First-principles data

With HSE06 with spin–orbit coupling, we obtain for conduction electrons in tetragonal SrAu2O4 (space group I41/a, No. 88) a 300 K Seebeck coefficient when doped to 1e+18 carriers per cubic centimeter of -650 μV/K, a 300 K Seebeck coefficient when doped to 1e+19 carriers per cubic centimeter of -452 μV/K, a 300 K Seebeck coefficient when doped to 1e+20 carriers per cubic centimeter of -256 μV/K and a 300 K Seebeck coefficient when doped to 1e+21 carriers per cubic centimeter of -86 μV/K.